compound  symmetry  theory  formation enthalpy [eV/atom]  experiment
Al3InO6  R-3  PBEsol  -2.70  -
scandium oxide  R3m  r2SCAN+rVV10  -3.78  Sc2O3 (cubic, Ia-3): formation enthalpy = -1908 kJ/mol, or -3.955 eV/atom (298 K)